Compound; Symmetry; System; Method; Remark; Result
Na4Cd2CS2; P4/mmm, No. 123; -; PBE; -; "a-axis length 4.746 Å; c-axis lattice parameter 8.514 Å; D_calc 3.402 g/cm3; avg. NN distance rNN 2.634 Å"
Sr2PbMoO6; Fm-3m, No. 225; -; PBEsol; -; "D_calc 6.152 g/cm3; avg. NN distance rNN 2.174 Å; a-axis length 8.528 Å; average of the 6 shortest interatomic distances from the Pb site 2.360 Å"
Mg3Hg3Zn2Se8; Cmm2, No. 35; -; PBEsol; -; min. optical phonon freq. at Γ (imag. as negative) 20.73 cm^-1
Ni2ZrGeN4; Cm, No. 8; fixed Pb2ZrGeN4 cell; PBEsol; -; "N(E) within ~0.2 eV of EF 0.584 states/eV per atom; spin polarisation of the electronic states near the Fermi level 2.28 %; maximum local spin moment 0.707 μ_B"
Li2LaCd; Fm-3m, No. 225; -; PBE; -; "N(E) within ~0.2 eV of EF 1.169 states/eV per atom; average vF 2.594 10⁵ m/s; arithmetic mean of the Voigt and Reuss shear moduli 8.64 GPa; polycrystalline Young's modulus (Hill) 23.79 GPa; elastic modulus C11 44.54 GPa; elastic modulus C12 25.79 GPa"
perovskite InCrO3; -; -; PBE+U; -; magnetization M 0.0 μB/atom
Cu2Mn3SbO8; R-3m, No. 166; -; PBE+U; -; magnetization M 0.9 μB/atom
B20 CoSi; -; uniaxial strain ∥ [110]: -3%; PBEsol; -; ΔE vs. the undeformed cell 10.50 meV atom⁻¹
Ba3Sn2O7; I4/mmm; -; LDA; doubtful; reciprocal of the direction-averaged inverse hole effective mass 1.317 mₑ
Sc3AlN4; C2/m, No. 12; (001) biaxial strain, ε = -0.8%; PBEsol; -; min. optical phonon freq. at Γ (imag. as negative) 196.6 cm^-1
TaP; P-6m2, No. 187; (0001) biaxial strain, ε = +2.4%; r2SCAN; -; min. optical phonon freq. at Γ (imag. as negative) 312.1 cm^-1
Ta2W2Mo3; C2/m, No. 12; -2.4% (001) biaxial strain, out-of-plane dimension fixed; r2SCAN; -; "avg. NN distance rNN 2.694 Å; shortest center-to-vertex distance in the Ta coordination polyhedron 2.694 Å; maximum first-shell Ta–neighbour separation r_max 2.780 Å"
AgV3F10; Fdd2, No. 43; -; PBE+U; -; atomic volume 15 Å3/atom
InSbSeTe2; -; sheet; HSE06; -; electron affinity χ 4.8 eV
HgZn3S2Se2; P3m1, No. 156; -; PBE; -; computed band gap Eg 0.7 eV
CoSe; P63/mmc, No. 194; -; PBEsol; -; min. optical phonon freq. at Γ (imag. as negative) 99.77 cm^-1